DFT results

MgInBr3 [#62] by r2SCAN+rVV10 -> density 4.47 g/cm^3, formation energy with respect to competing phases 4 meV atom⁻¹, atomization energy per atom 3.10 eV atom⁻¹
Li3Co2(PO4)(P2O7) [#1] by r2SCAN+U -> density 3.23 g/cm^3
Cs6Pd2Pt [#164] by GGA-PBE -> density 4.46 g/cm^3, atomization energy per atom 1.89 eV atom⁻¹
Zr4Pd3Sn4 [#215] by r²SCAN -> density 7.84 g/cm^3, formation energy with respect to competing phases 110 meV atom⁻¹, atomization energy per atom 5.08 eV atom⁻¹, DOS at the Fermi level 0.17 per eV per atom
La2CrRhO6 [#87] by GGA-PBE -> density 7.19 g/cm^3, formation energy with respect to competing phases 156 meV atom⁻¹, atomization energy per atom 6.10 eV atom⁻¹, DOS at the Fermi level 0.03 per eV per atom
MnHg [#62] by GGA-PBE -> density 11.67 g/cm^3, formation energy with respect to competing phases 351 meV atom⁻¹, atomization energy per atom 1.69 eV atom⁻¹, DOS at the Fermi level 0.54 per eV per atom
Cl6O7 [#5] by r2SCAN+D4 -> density 2.12 g/cm^3
Sc4OsCl4 [#15] by r²SCAN -> density 4.31 g/cm^3, formation energy with respect to competing phases -95 meV atom⁻¹, atomization energy per atom 4.97 eV atom⁻¹